Simulation summary

Crystal; Case; Theory; Remark; Shortest bond length F-W (to the surface) [Å]; Longest bond length F-W (to the surface) [Å]; Height above the adsorbate-free surface's top heavy atom [Å]
uncovered (110) face of tungsten; "F atom (bonded to 2 W of the surface; one of 2 alike) of reacted F2 (split into 2 × F (on W)), coverage 0.88 per nm²"; r²SCAN+rVV10; other products may be lower; 2.11; 2.12; 1.6